r2SCAN+rVV10 gives the band of the scissor of CH2 bonded to C and Ru (mixed with the C-C stretch of CH2 bonded to C and Ru; antisymmetric deformation of CH3 bonded to C; 2 modes per cell) at the reacting site after the step O-H* + Ru(EtCp)(dmpd) → O-Ru(dmpd)* + EtCpH (dmpd = 2,4-dimethylpentadienyl) on α-cristobalite SiO2(101) with a single-silanol density of 4.9 nm⁻² (1.6 nm² cell) (remark: the product may have lower forms) a contrib. of named motion to band of 46 %.